Simulation summary

ZnGaAlO4 (space group Imma), gold interstitial defect / the study of a defect (r2SCAN, against HSE06's band edges) / defect formation energy for a midgap Fermi level, minimized over the allowed atomic chemical potentials 5.70 eV / interstitial incorporation energy of gold from its elemental phase, with the Fermi level at the centre of the band gap 5.70 eV